DFT results

LAK ΔSCF on r²SCAN geometries gives an O atom (neighbours In at 2.12 Å (which has 6 O), In at 2.14 Å (6 O), In at 2.20 Å (5 O), In at 2.25 Å (6 O); 2.53 Å from the defect) at interstitial H (charge -1; as H on metal; nearest metals In at 1.9 Å, In at 1.9 Å, In at 2.5 Å, In at 2.8 Å and Zn at 3.3 Å) in a-In–Ga–Zn–O with cation ratio In:Ga:Zn = 5:1:3 (remark: not checked against measurements; a learned potential made the glass; usually not the lowest form at this charge; without the cell's charged background, about 0.2 eV higher per unit of positive charge) an O 1s binding energy relative to the average for oxygen in the defect-free film of -0.75 eV.
HSE06 ΔSCF on r²SCAN geometries gives an O atom (of a hydroxyl; neighbours Ga at 1.85 Å (which has 4 O), Zn at 1.93 Å (4 O); H at 1.014 Å; 1.01 Å from the defect) at interstitial H (charge -1; as a hydroxyl; nearest metals Ga at 2.3 Å, Zn at 2.5 Å, Ga at 2.7 Å, Ga at 2.8 Å and Zn at 3.0 Å) in amorphous InGaZnO4 of low density (4.75 g/cm³) (remark: a learned potential made the glass; it may ionize in a larger cell; metals trap two of the electrons, and in HSE06 such forms are almost never as stable as charge +1; includes a lasting rearrangement of the glass; without the cell's charged background, about 0.2 eV higher per unit of positive charge) an O 1s binding energy relative to the average for oxygen in the defect-free film of 1.00 eV.
PBEsol ΔSCF on r²SCAN+rVV10 geometries predicts that an O atom (bonded to H and Si, and to Ru of the surface) of intact adsorbed SiMe3(OH) on bare Ru(0001) (coverage 0.99 per nm²) (remark: not checked against measurements) has a core-level O 1s binding-energy shift (relative to O bonded to H and Si in gaseous SiMe3(OH), after adding the adsorbate-free surface's work function) of -0.63 eV.
r²SCAN ΔSCF on HSE06 geometries predicts that an O atom (bonded to 2 Al at 1.68 to 1.71 Å with an angle of 126°; 2.4 Å into the amorphous Al2O3 from the interface) in a stack of amorphous Al2O3 film on amorphous Si3N4 (remark: atoms' shifts narrowly missed their lab check; one small model of the interface) has a ΔBE(O 1s) vs. the amorphous Al2O3 interior mean of -1.56 eV.